DFT results

Compound & Space group & System & Theory & Remark & Calculated band gap [eV] & expt. \\
\hline
GeO4Ti & Cmmm & (0 1 0) surface plane, 12.9 Å film & r2SCAN & - & 1.75 & - \\
K2PtH4 & I4/mmm & (100) surface, 11.4 Å film & LDA & - & 2.38 & - \\
CoNiAl2 & P4/mmm & (110) surface, 9.9 Å film & LDA & - & 0.00 & - \\
Fe3Ni2 & - & film with its surfaces parallel to the (110) planes, about 8 Å thick ({321} on the underlying cubic axes), with Ru for the outermost Fe & LDA & - & 0.00 & - \\
Al2MgN2 & R-3m & (11-20) surface plane, 9.1 Å film & LDA & - & 0.82 & - \\
CMoNTa & P-6m2 & (11-20) surface plane, 7.2 Å film & PBE & - & 0.00 & - \\
Al2As2BSb & Imm2 & (1 0 0) surface plane, 5.8 Å film & TPSS & doubtful: the gap is so narrow that the bands may be crossed or inverted & 0.08 & - \\
NaOSY & P3m1 & (11-20) surface plane, 4.2 Å film & LDA & - & 2.59 & - \\
ReRu & P-3m1 & - & PBEsol & - & 0.00 & - \\
Hf2O8SiSn & Pmmm & - & r2SCAN & - & 2.63 & - \\
rutile GeO2 & P42/mnm & (001) surface, 4.4 Å film & HSE06@PBE & - & 2.07 & bulk GeO2 (rutile, P42/mnm): band gap 4.68 eV \\
Si2N2O (disilicon dinitride oxide) & - & film with its surfaces parallel to the (010) planes, about 8 Å thick, with Sb for the outermost N & HSE06@PBE & - & 2.18 & - \\
GeMg2Se3 & P-3m1 & - & rSCAN & - & 1.26 & - \\
CoSi & - & (001) film, about 9 Å thick, with Ru for the outermost Co & PBEsol & - & 0.00 & - \\
GdLuO3 & Pnma & - & HSE06 & - & 5.84 & - \\
TaW & P2/m & - & r²SCAN+SOC & - & 0.00 & - \\